Crystal, Space group, Case, Method, Result
ordered ZrS0.5SeTe0.5, "Pm, monoclinic", +0.8% uniaxial strain parallel to [001], r2SCAN+D3(BJ), largest Se–ligand distance in the first coordination shell 2.711 Å; mean transverse strain ε_trans -0.158 %
ordered AgGaSe0.5S0.5Te, "C2, monoclinic", (001)-plane biaxial strain: +0.5%, HSE06, largest Se–ligand distance in the first coordination shell 2.765 Å; ε⊥ (normal to the (001) plane) -0.552 %
Hg2ZnSeTe2, "Imm2, orthorhombic", -2.4% uniaxial strain parallel to [100], r2SCAN, largest Se–ligand distance in the first coordination shell 2.700 Å; mean transverse strain ε_trans 0.783 %
beta-AuSe, -, +1% uniaxial strain parallel to [001], r2SCAN+D3(BJ), largest Se–ligand distance in the first coordination shell 2.498 Å
NaLiZrSe3, "C2/m, monoclinic", (001)-plane biaxial strain: -1.6%, HSE06, largest Se–ligand distance in the first coordination shell 2.930 Å; ε⊥ (normal to the (001) plane) 0.976 %
ordered Mg0.8Zn0.2S0.4Se0.6, "Imm2, orthorhombic", (001)-plane biaxial strain: -1.5%, r2SCAN, largest Se–ligand distance in the first coordination shell 2.570 Å; ε⊥ (normal to the (001) plane) 1.968 %
ordered MoSe0.5Te1.5, "Pm, monoclinic", -3% uniaxial strain parallel to [100], r2SCAN+D3(BJ), largest Se–ligand distance in the first coordination shell 2.517 Å; mean transverse strain ε_trans 1.238 %
Cu2CdGeSe3Te, "Cm, monoclinic", -1% uniaxial strain parallel to [010], r2SCAN, largest Se–ligand distance in the first coordination shell 2.673 Å; mean transverse strain ε_trans 0.330 %
PtSSe, "C2/m, monoclinic", (100)-plane biaxial strain: +2.4%, r2SCAN+D3(BJ), largest Se–ligand distance in the first coordination shell 2.528 Å; ε⊥ (normal to the (100) plane) -2.059 %
ZrSSe, "P2_1/m, monoclinic", (100)-plane biaxial strain: -0.75%, HSE06+D3, largest Se–ligand distance in the first coordination shell 2.686 Å; ε⊥ (normal to the (100) plane) 0.298 %
Y3GaSe2, "Immm, orthorhombic", (001)-plane biaxial strain: -1%, r2SCAN, largest Se–ligand distance in the first coordination shell 2.935 Å; ε⊥ (normal to the (001) plane) 0.694 %
ordered In0.75Ga0.25Se0.5S0.5, "Cm, monoclinic", at 1.5 gigapascals, r2SCAN+D3(BJ), largest Se–ligand distance in the first coordination shell 2.682 Å; volume change -5.916 %